Computed values

Crystal	System	Theory	Remark	Log10 of the equilibrium fractional coverage by the intact molecule, ignoring reactions (250 °C)
amorphous SiO2 with 4.1 OH per 100 Å² of surface	SiCl4 adsorbed, 1.45 nm² surface unit cell, gas-phase pressure of 10 Pa	transition-state theory on ωB97M-V//r²SCAN+rVV10	not checked against measurements; one patch of a glass that a learned potential made; the reference surface relaxed to a lower form; the slab has a lower form	-6.6
NH2/NH-terminated amorphous Si3N4 (4.3 NH2/nm², 4.3 NH/nm²)	benzenethiol adsorbed, 1.16 nm² surface unit cell, gas-phase pressure of 10 Pa	transition-state theory on optB88-vdW//r²SCAN+rVV10	not checked against measurements; one patch of a glass that a learned potential made; the slab has a lower form	-5.2